First-principles data

monoclinic AgCuAl2Se2Te2 in C2, monoclinic was studied in PET-OMat-S+D3(BJ) (machine-learned potential), where its enthalpy of formation equals -0.39 eV/atom.
monoclinic CsRbH2Te2 in P21/m, monoclinic (2 + 2 superlattice) was studied in SevenNet-0 (machine-learned potential), where its enthalpy of formation equals -0.53 eV/atom.
Within PET-OMat-S (machine-learned potential), hexagonal TiAu2 in P6/mmm, hexagonal is found to have an enthalpy of formation of -0.34 eV/atom.
Within PBEsol, orthorhombic InAg3Sb in Pmmn, orthorhombic is found to have an enthalpy of formation of 0.01 eV/atom.
Within r2SCAN+rVV10, Cr3Si-type Nb3Rh is found to have an enthalpy of formation of -0.31 eV/atom.
orthorhombic MgAsP in I212121, orthorhombic (1 + 1 superlattice) was studied in HSE06, where its enthalpy of formation equals -0.42 eV/atom.
Within SevenNet-l3i5 (machine-learned potential), monoclinic Ag2Au2SnGeO4 in C2, monoclinic (1 + 1 superlattice) is found to have an enthalpy of formation of -0.53 eV/atom.
Within r2SCAN, orthorhombic La2Ni2Sn2SiGe in Amm2, orthorhombic (1 + 1 superlattice) is found to have an enthalpy of formation of -0.76 eV/atom.
tetragonal La4MgAgPb2 in P4/mmm, tetragonal (1 + 1 superlattice) was studied in OFR2 (remark: doubtful: it includes the strain energy of another functional's geometry), where its enthalpy of formation equals -0.45 eV/atom.
monoclinic Cd2ZnHgS4 in Pc, monoclinic (2 + 2 superlattice) was studied in PBEsol, where its enthalpy of formation equals -0.54 eV/atom.
Within PBEsol, hexagonal Ba2CuAgSb2 in P-6m2, hexagonal (1 + 1 superlattice) is found to have an enthalpy of formation of -0.74 eV/atom.
Within SCAN, trigonal YCu3AsP in P3m1, trigonal (1 + 1 superlattice) (remark: doubtful: it includes the strain energy of another functional's geometry) is found to have an enthalpy of formation of -0.60 eV/atom.